Simulation summary

| crystal | symmetry | case | method | remark | κph at T = 200 K [W m-1 K-1] | κph at T = 400 K [W m-1 K-1] | κph at T = 600 K [W m-1 K-1] |
|---|---|---|---|---|---|---|---|
| C | Fd-3m | In on C's site, charge -1, no free-carrier scattering, 1e20 defects/cm³ | HSE06 (partly with r2SCAN force constants) + T-matrix and Boltzmann transport | the same calculation in r2SCAN missed its lab check on dopants that give free carriers; from a small supercell, whose images affect the defect strongly | 693 | 474 | 432 |
| 3C-SiC | F-43m | Mn on C's site, charge +1, 2 unpaired electrons, Mn relaxed off the site, like an interstitial beside a vacancy, no free-carrier scattering, 1e20 defects/cm³ | r2SCAN + T-matrix and Boltzmann transport | this method missed its lab check on dopants that give free carriers; the defect's scattering is probably a little low; leaves out scattering by the defect's spin or reorientation; may not be converged in the phonon mesh | 287 | 156 | 112 |